Calculated properties

| Compound | Case | Theory | Remark | Passivation reaction energy (negative if exothermic) exchanging atoms with Si and tetragonal In (Fermi level at mid-gap of InP) [eV] |
|---|---|---|---|---|
| In dangling bond (backed by two P and one O) with Si in place of the In near the interface of Al2O3 on In-terminated InP(001) | 0.3 Å into the InP from interface 2, the lower cation-terminated (001) face of InP against Al2O3 | HISS | one site in one model; the defect moves or rebonds away from this site; a hybrid's energy for a metal is a doubtful reference; not checked against measurements | -0.03 |